Calculated properties

B4 magnesium selenide was studied in DFT-LDA, where its calculated minimum direct band gap equals 2.407 eV. Experiment gives MgSe (zinc blende, F-43m) a band gap of 4.05 eV (300 K).
A (101̄0) slab of lonsdaleite (carbon) (hydrogen-terminated film, 13.1 Å thick) was studied in PBE0@PBE, where its calculated minimum direct band gap equals 3.326 eV. In the lab, bulk C (diamond, Fd-3m) shows a smallest direct gap of 7.12 eV (single crystal, 133 K, reflectance).